With r2SCAN meta-GGA, we obtain for the (Cl_O + C_Al) complex in alpha-aluminum oxide (R-3c, No. 167) (charge state 0, C1 symmetry) a mean distance from C to 2 O neighbours (for the defect's C) of 1.396 Å and a net spin moment of 0 μB.

With PBEsol at r2SCAN's lattice, we obtain for the (Mg_Hf + C_O) complex in ferroelectric orthorhombic hafnia (net charge +2, oxygen site of coordination number 3, defect symmetry C1) a mean distance from C to 2 O neighbours (for the defect's C) of 1.315 Å.